DFT results

formula	symmetry	system	theory	remark	result
SrAg₂SnS₄	I222	-	r2SCAN+rVV10	-	mean atomic volume 23.5 Å³/atom
Cr₇(PO₄)₆	P-1	-	r2SCAN+U	-	maximum on-site magnetic moment 3.13 μB; magnetisation μ0M 0.00 T; energy of the lowest non-ferromagnetic order relative to the ferromagnetic state -18 meV per magnetic atom
LiAg4Sb	Cmmm	(151) surface	r²SCAN	-	vacuum work function 4.21 eV
NdMn2Ge2	I4/mmm	-	r²SCAN	-	shear modulus 56 GPa; modulus of elasticity 137 GPa
wurtzite BP	P6₃mc	-	a search for surface states (r2SCAN)	-	calculated extension of empty surface states into the gap from the conduction band edge 0.72 eV; calculated in-gap extent of occupied surface states above the bulk VBM 0.00 eV; calculated portion of the bandgap spanned by surface states 0.72 eV
Ba₂VSe₄	P2₁/m	-	r²SCAN	the magnetic order is undecided	magnetic moment 0.14 μ_B/atom
YRu2CP	Cmcm	-	r2SCAN+rVV10	-	calculated band gap Eg 0.00 eV
ZrNi₄Sn	F-43m	-	r²SCAN	-	shear modulus 71 GPa; modulus of elasticity 188 GPa
LuYIr₈B₈	P-4m2	(001) surface plane	RPBE	-	RPBE ΔE_ads(*C) 2.63 eV
thortveitite-type Sc₂Si₂O₇	-	(110) surface plane	HSE06, as a correction to r2SCAN	-	electron affinity χ calculated with HSE06 2.30 eV; HSE06 ionization potential 8.68 eV
hexagonal C40 TiSi₂	-	single antimony impurity atom	r²SCAN	-	enthalpy of solution of Sb 0.87 eV; enthalpy of dissolution per Sb atom at saturation 0.87 eV; volume change per Sb solute atom 9.7 Å^3; heat of solution at saturation minus that from the element 0.00 eV
wolframite NiWO₄	-	-	r2SCAN+U	-	Wulff shape elongation 1.13; flatness of the Wulff construction 1.25; percentage area of the main crystallographic form in the equilibrium habit 25 %; area-averaged γ of the equilibrium crystal shape (ECS) 0.94 J/m2; energy of formation for a particle 5 nanometres in size -1.858 eV per atom; ECS sphericity 0.92
Cu₃AsS₄	I-42m	neutral Cu vacancy	r²SCAN	-	change in net magnetic moment per vacancy 0.00 μB
YbB₁₂	Fm-3m	-	LDA	-	shear modulus 198 GPa; modulus of elasticity 459 GPa
Zn2SnSiN4	Pmn21	-	G₀W₀@r2SCAN	-	calculated QP gap at the G0W0 level 2.76 eV
CaLaAuSi₃	Fmmm	neutral Au vacancy, Au-rich	r²SCAN	-	E_f 1.87 eV